Calculated properties

Pt2Pd8MgInGe2 [I4/mmm], +2.4% biaxial strain in the (001) plane; PBEsol; atomic volume: 15.9 Å3/atom
Sc3Pt2Ag [P4/mmm]; PBEsol (remark: without LO-TO splitting); highest phonon wavenumber at q = 0 (without LO–TO splitting): 282 cm^-1